Computed values

Compound & Space group & Functional & Result \\
\hline
tetragonal Ga1 Pt5 Ti1 & P4/mmm, #123 & r2SCAN & quadrupole coupling size (Ga) 0.228 MHz; highest NQR line (Ga) 0.114 MHz \\
tetragonal Al1 Au1 Ca1 & P4/nmm, #129 & r2SCAN & quadrupole coupling size (Au) 43.2 MHz; highest NQR line (Au) 21.6 MHz \\